First-principles data

Formula, Space group, Case, Theory, Remark, Result
ScAl, Pm-3m, "Al migration by the vacancy mechanism, self-diffusion", PBEsol on r²SCAN geometries, "not checked against measurements; the whole cell distorts, so it may depend on the cell's size; an upper bound; activation energies built on it missed their lab check", migration energy for three-dimensional diffusion 2.57 eV
IrSi, Pnma, "Pd migration by the interstitial mechanism, axes b < a < c", r²SCAN, not checked against measurements, "Em along [010] 1.54 eV; migration energy for three-dimensional diffusion 2.20 eV; solution energy at the highest saddle point, relative to bulk Pd 3.38 eV; relative energy of the true interstitial configuration, referenced to the most stable configuration with the atom on a host site 0.60 eV; activation energy for migration as a true interstitial, with no stop on a host atom's site 1.36 eV"
cubic molybdenum silicide Mo₃Si, "Pm3̄n, no. 223", "vacancy-mediated migration of Co, substituting for Mo, as a complex with a vacant Mo site", PBEsol on r²SCAN geometries, not checked against measurements; an upper bound; activation energies built on it missed their lab check, "migration energy for three-dimensional diffusion 2.09 eV; highest transition-state energy among the impurity hops, referenced to the ground-state impurity–vacancy complex 1.28 eV"
hexagonal titanium boride TiB₂, "P6/mmm, no. 191", "vacancy-mediated migration of Pt, substituting for Ti, as a complex with a vacant Ti site", PBEsol on r²SCAN geometries, not checked against measurements; activation energies built on it missed their lab check, "barrier to migration parallel to the (001) plane 5.47 eV; upper limit on the migration energy for diffusion in all three dimensions 9.03 eV; highest transition-state energy among the impurity hops, referenced to the ground-state impurity–vacancy complex 2.51 eV"